First-principles data

r²SCAN run on AuPO4 in C2/c finished: number of 5d electrons per gold atom in filled states = 8.8, occupied Au 5d band centre relative to the VBM = -3.28 eV, number of 3p electrons per phosphorus atom in filled states = 1.0, occupied P 3p band centre relative to the VBM = -5.50 eV, number of 2p electrons per oxygen atom in filled states = 5.0, occupied O 2p band centre relative to the VBM = -3.40 eV
r²SCAN run on VAuGa in P4/nmm finished: wavelength of the reflectance dip = 630 nm, reflectance at the dip minimum = 53 %
r²SCAN run on SrZrN₂ in P4/nmm finished: mean atomic volume = 17.0 Å^3/atom
r²SCAN run on SrPd₅Ga₂ in Immm finished: heat of formation = -0.67 eV atom⁻¹
r²SCAN run on TiAu₅Zn₄ in Pmmm finished: average Ti Bader charge = 1.44 e, average Au Bader charge = -0.77 e, average Zn Bader charge = 0.60 e
r²SCAN run on LaMgZn5 in Pnma finished: electric field gradient Vzz at La = -2.25 ×10²¹ V/m², electric field gradient asymmetry η at the lanthanum nucleus = 0.48, La quadrupolar coupling constant CQ (absolute value) = 11.2 MHz, highest La NQR frequency = 2.34 MHz, electric field gradient Vzz at Mg = -0.22 ×10²¹ V/m², electric field gradient asymmetry η at the magnesium nucleus = 0.55
r²SCAN run on Sr₂Zn₄Sn₃Ge in P4̄m2 finished: absorptive part of the interband relative permittivity at 3 eV = 21, absorptive part of the interband relative permittivity at 5 eV = 5.1
r2SCAN+rVV10 run on Cs5Nb2S4Cl9 in Immm finished: modulus of rigidity (G) = 8.7 GPa, modulus of elasticity = 22.7 GPa, Poisson ratio (ν) = 0.30, ρ = 3.58 g/cm³, K = 18.4 GPa, universal anisotropy index A^U = 0.74
r²SCAN run on NbCo₂Ru in P4/mmm finished: net magnetic moment μ = 0.00 Bohr magnetons per atom
r²SCAN run on CaPt₄Ga₂Al in R3̄m finished: mean atomic volume = 17.2 Å^3/atom
r2SCAN+rVV10 run on C₁₆H₁₆ClNO₃ in P2₁ finished: electric field gradient Vzz at N = -9.16 ×10²¹ V/m², electric field gradient asymmetry η at the nitrogen nucleus = 0.18, N quadrupolar coupling constant CQ (absolute value) = 4.53 MHz, highest N NQR frequency = 3.60 MHz, electric field gradient Vzz at Cl = 34.4 ×10²¹ V/m², electric field gradient asymmetry η at the chlorine nucleus = 0.13
r2SCAN+rVV10 shifted to the HSE06 gap run on Cs₂CaGeI₆ in P4/mmm finished: zero-frequency electronic refractive index = 2.32, high-frequency dielectric constant = 5.37, refractive index n (λ = 589 nm) = 2.64, double refraction at long wavelengths = 0.283, birefringence at a wavelength of 589 nm = 0.553, absorption threshold for vertical transitions at α = 1 μm⁻¹ = 1.61 eV